Calculated properties

Calculations on C20H17ClN2O4 in P1 (at a pressure of 3 GPa) with r2SCAN+D3(BJ) (remark: doubtful) yield a CBM effective mass of 5.32 m_e.
With r²SCAN, we obtain for In2AlB2N5 in Cm a CBM effective mass of 0.29 m_e.